DFT results

r²SCAN predicts that Zn on In's site in zinc-blende InAs in F-43m (charge -1) has a Zn–As interatomic distance (4 closest As neighbours) of 2.49 Å. HSE06 predicts that interstitial zinc in zinc-blende gallium monoarsenide (in the q = +2 charge state) has a Zn–As interatomic distance (4 closest As neighbours) of 2.51 Å, a Zn–As bond-stretching force constant (4 nearest As neighbours) of 3.3 eV/Å², a Zn–Ga interatomic distance (6 closest Ga neighbours) of 2.93 Å and a Zn–Ga bond-stretching force constant (6 nearest Ga neighbours) of 1.6 eV/Å². PBEsol predicts that zinc on the boron site in cubic boron monoarsenide in No. 216 (in the q = -1 charge state) has a Zn–As interatomic distance (4 closest As neighbours) of 2.26 Å and a Zn–As bond-stretching force constant (4 nearest As neighbours) of 10.7 eV/Å².